Simulation summary

r2SCAN predicts that an Al atom dissolved interstitially in amorphous W2N (atom relaxed after insertion at the largest voids, unweighted mean over sites) (remark: this method missed its lab check; a learned potential made the glass; other atoms move most in some hops; the glass settled further at some sites; an estimate, as the glass settled further at some sites; single hops understate the barrier to diffusion) has an E_sol at the saddle point of the easiest hop, referenced to bulk Al of 1.75 eV. PBEsol on r2SCAN geometries predicts that an Rh atom dissolved interstitially in amorphous Ti37Al27C36 (atom relaxed after insertion at the largest voids, unweighted mean over sites) (remark: the same calculation in r2SCAN missed its lab check; a learned potential made the glass; other atoms move most in some hops; some hops don't start from their lowest state; single hops understate the barrier to diffusion) has an E_sol at the saddle point of the easiest hop, referenced to bulk Rh of -0.59 eV. RPBE on r2SCAN geometries predicts that an Nb atom dissolved interstitially in amorphous TaN (atom relaxed after insertion at the largest voids, unweighted mean over sites) (remark: the same calculation in r2SCAN missed its lab check; a learned potential made the glass; other atoms move most in some hops; an estimate, as the glass settled further at some sites; single hops understate the barrier to diffusion) has an E_sol at the saddle point of the easiest hop, referenced to bulk Nb of 2.56 eV. r2SCAN gives an Sb atom dissolved interstitially in amorphous NbN (atom relaxed after insertion at the largest voids, unweighted mean over sites) (remark: this method missed its lab check; a learned potential made the glass; other atoms move most in some hops; an estimate, as the glass settled further at some sites; the glass settled further at some sites; single hops understate the barrier to diffusion) an E_sol at the saddle point of the easiest hop, referenced to bulk Sb of 4.11 eV. PBEsol on r2SCAN geometries gives an La atom dissolved interstitially in amorphous Zr41Si11N48 (atom relaxed after insertion at the largest voids, unweighted mean over sites) (remark: the same calculation in r2SCAN missed its lab check; a learned potential made the glass; other atoms move most in some hops; an estimate, as the glass settled further at some sites; single hops understate the barrier to diffusion) an E_sol at the saddle point of the easiest hop, referenced to bulk La of 1.12 eV. PBEsol on r2SCAN geometries predicts that an extra Ta atom in amorphous Ru80P20 (relaxed from the largest voids, mean over sites) (remark: not checked against measurements; a learned potential made the glass; other atoms move most in some hops) has an E_sol at the saddle point of the easiest hop, referenced to bulk Ta of 1.10 eV. RPBE on r2SCAN geometries predicts that an extra Ta atom in amorphous Ta50Si20N30 (relaxed from the largest voids, mean over sites) (remark: the same calculation in r2SCAN missed its lab check; a learned potential made the glass; other atoms move most in some hops; some hops don't start from their lowest state; an estimate, as the glass settled further at some sites; single hops understate the barrier to diffusion) has an E_sol at the saddle point of the easiest hop, referenced to bulk Ta of 1.89 eV. r2SCAN predicts that an Sn atom dissolved interstitially in amorphous Ni60Nb40 (atom relaxed after insertion at the largest voids, unweighted mean over sites) (remark: not checked against measurements; a learned potential made the glass; other atoms move most in some hops) has an E_sol at the saddle point of the easiest hop, referenced to bulk Sn of 1.93 eV. r2SCAN predicts that an K atom dissolved interstitially in amorphous Ta36Si14N50 (atom relaxed after insertion at the largest voids, unweighted mean over sites) (remark: this method missed its lab check; a learned potential made the glass; the glass settled further at some sites; an estimate, as the glass settled further at some sites; single hops understate the barrier to diffusion) has an E_sol at the saddle point of the easiest hop, referenced to bulk K of 3.65 eV. PBEsol on r2SCAN geometries predicts that an Ga atom dissolved interstitially in amorphous W2C (atom relaxed after insertion at the largest voids, unweighted mean over sites) (remark: the same calculation in r2SCAN missed its lab check; a learned potential made the glass; an estimate, as the glass settled further at some sites; other atoms move most in some hops; single hops understate the barrier to diffusion) has an E_sol at the saddle point of the easiest hop, referenced to bulk Ga of 3.20 eV. RPBE on r2SCAN geometries predicts that an Y atom dissolved interstitially in amorphous W36Si14N50 (atom relaxed after insertion at the largest voids, unweighted mean over sites) (remark: the same calculation in r2SCAN missed its lab check; a learned potential made the glass; some hops don't start from their lowest state; an estimate, as the glass settled further at some sites; single hops understate the barrier to diffusion) has an E_sol at the saddle point of the easiest hop, referenced to bulk Y of -0.73 eV. RPBE on r2SCAN geometries predicts that an Sn atom dissolved interstitially in amorphous TiB2 (atom relaxed after insertion at the largest voids, unweighted mean over sites) (remark: the same calculation in r2SCAN missed its lab check; a learned potential made the glass; an estimate, as the glass settled further at some sites; the glass settled further at some sites; single hops understate the barrier to diffusion) has an E_sol at the saddle point of the easiest hop, referenced to bulk Sn of 4.48 eV.